Q: What does optB86b-vdW give for HfPd10Ta (C2/m, No. 12) (remark: doubtful: it includes the strain energy of another functional's geometry)?
A: The energy of mixing from TaPd5 and HfPd5 in the Cmmm structure is -2.280 meV/atom.